Calculated properties

Calculations on Ir in an interstitial position (Ir_i) in 4H-SiC (N↑ − N↓ equivalent to 1 μB at q = 0 and 0 μB at q = -1) with DFT-r2SCAN (remark: such energies were too low in their lab check) yield a vertical emission energy if radiative (electron capture at charge 0) of 0.51 eV, a vertical photoionization energy (electron release from charge -1) of 1.45 eV, a vertical emission energy if radiative (hole capture at charge -1) of 1.16 eV and a vertical photoionization energy (hole release from charge 0) of 2.10 eV.

With DFT-HSE06, we obtain for interstitial Mo in monoclinic HfO2 (space group P21/c) (net spin 1 μB at charge -3 and 0 μB at charge -4) (remark: one charge is never the lowest (negative U); the host also self-traps holes; such energies were too low in their lab check) a vertical emission energy if radiative (hole capture at charge -4) of 4.62 eV.

With DD-r²SCAN, we obtain for a N monovacancy complexed with a Ge-for-Si substitution (V_N–Ge_Si) in β-Si3N4 (N site surrounded by 3 Si atoms averaging 1.74 Å away, m_tot(q = -2) = 1 μB, m_tot(q = -3) = 0 μB, q = -3 not in its ground-state configuration) (remark: such values missed their lab check) a vertical emission energy if radiative (electron capture at charge -2) of 0.40 eV, a vertical photoionization energy (electron release from charge -3) of 2.52 eV, a vertical emission energy if radiative (hole capture at charge -3) of 4.43 eV and a vertical photoionization energy (hole release from charge -2) of 6.56 eV.

Calculations on an Ag-for-Ga substitution (Ag_Ga) in beta-Ga2O3 (space group No. 12) (at the Ga site with 6 O neighbors (average distance 2.00 Å), spin moment 0 μB in the +2 charge state and 1 μB in the +1 charge state) with DFT-HSE06 (remark: such energies were too low in their lab check) yield a vertical emission energy if radiative (electron capture at charge +2) of 2.87 eV.